With HSE06, we obtain for Sc on Al's site next to interstitial N in wurtzite AlN (P63mc) (charge +1, spin 1, about Cs symmetry) a sum of Al atomic spin populations of 0.12 electrons, a sum of N atomic spin populations of 1.82 electrons and a sum of Sc atomic spin populations of 0.06 electrons.
Calculations on yttrium replacing aluminum adjacent to the oxygen self-interstitial (Y_Al–O_i) in alpha-aluminum(III) oxide (charge +2, spin 1, about C1 symmetry) with DD-PBE0 on HSE06 geometries yield a sum of Al atomic spin populations of -0.02 electrons, a sum of O atomic spin populations of 2.01 electrons and a sum of Y atomic spin populations of 0.00 electrons.
With PBEsol on HSE06 geometries, we obtain for aluminum replacing tin adjacent to antimony replacing tin (AlSn–SbSn) in tetragonal rutile tin(IV) oxide (charge +1, spin 1/2, about C1 symmetry) a sum of Al atomic spin populations of -0.01 electrons, a sum of O atomic spin populations of 1.03 electrons, a sum of Sb atomic spin populations of 0.00 electrons and a sum of Sn atomic spin populations of -0.03 electrons.
Calculations on Al on Hf's site next to La on Zr's site in HfZrO4 (Pc) (polar orthorhombic phase, Hf and Zr in alternate (001) planes, charge -1, spin 1/2, about C1 symmetry) with HSE06 (remark: this charge is never the stable one) yield a sum of Al atomic spin populations of -0.01 electrons, a sum of Hf atomic spin populations of 0.00 electrons, a sum of La atomic spin populations of 0.01 electrons, a sum of O atomic spin populations of 1.02 electrons and a sum of Zr atomic spin populations of -0.02 electrons.
Calculations on Al on Si's site next to P on Si's site in Si2N2O (Cmc21) (charge -1, spin 1/2, about C1 symmetry) with PBEsol on HSE06 geometries (remark: this charge is never the stable one) yield a sum of Al atomic spin populations of 0.00 electrons, a sum of N atomic spin populations of 0.31 electrons, a sum of O atomic spin populations of 0.21 electrons, a sum of P atomic spin populations of 0.41 electrons and a sum of Si atomic spin populations of 0.06 electrons.
Calculations on aluminum replacing hafnium adjacent to a vacancy on the oxygen sublattice (AlHf–VO) in polar orthorhombic hafnium(IV) oxide (Pca21, orthorhombic) (charge 0, spin 1/2, on the O site with 4 Hf at a mean 2.18 Å, about C1 symmetry) with PBEsol on HSE06 geometries (remark: the electron may be partly the host's own) yield a sum of Al atomic spin populations of 0.00 electrons, a sum of Hf atomic spin populations of 0.66 electrons and a sum of O atomic spin populations of 0.33 electrons.